## α-cristobalite SiO2(101) with 4.9 single silanols per nm², reaction O-H* + GaCl3 → O-GaCl2* + HCl (first ligand exchange), 1.63 nm² cell
HSE06-D3(BJ)//r²SCAN+rVV10 results
remark: not checked against measurements
reactant adsorption energy (negative if bound): -1.32 eV
reaction energy after byproduct desorption, relative to the separated reactants: -0.53 eV
ΔE (separated reactants → adsorbed products, before desorption): -0.91 eV
gaseous product desorption energy: 0.39 eV